Computed values

Calculations on Rh replacing Ti in rutile TiO₂ (net spin 3 μB at charge +2 and 2 μB at charge +1) with DD-r2SCAN (remark: depends on the cell's size) yield a mass-weighted displacement ΔQ between the charge states (+2/+1) of 3.55 amu^½ Å and a largest displacement of an atom between the charge states (+2/+1) of 0.16 Å.

With HISS, we obtain for Ca on Ga's site next to Mn on Ga's site in wurtzite GaN (P63mc) (net spin 3 μB at charge 0 and 4 μB at charge -1) a mass-weighted displacement ΔQ between the charge states (0/-1) of 1.28 amu^½ Å and a largest displacement of an atom between the charge states (0/-1) of 0.15 Å.